Calculated properties

WC run on Pb [Im-3m] finished: density of states within about 0.2 eV of the Fermi energy = 0.571 states/eV per atom, avg. Fermi velocity v_F = 13.56 10⁵ m/s